DFT results

(110) Y₂C₂Te surface (Pnma); r2SCAN+rVV10; surface energy 1.07 J/m²
(201̄) monoclinic Nd₂O₃ surface; r2SCAN+U; surface energy 0.84 J/m²